{"formula": "bixbyite indium sesquioxide", "case": "Os dopant on an In site (OsIn), charge +2, spin 3/2, on the In site with 6 O at a mean 2.18 Å, about S6 symmetry, nucleus: In with 6 O at 2.10 to 2.33 Å, 3.37 Å from the atom with the most spin, mean of 6 alike", "xc": "HSE06", "remark": "the isotropic part lacks core polarization", "smallest-magnitude principal value of the ¹¹⁵In hyperfine tensor [MHz]": 52.0, "indium-115 hyperfine tensor eigenvalue with the second-largest absolute value [MHz]": 52.5, "largest-magnitude principal value of the ¹¹⁵In hyperfine tensor [MHz]": 60.7}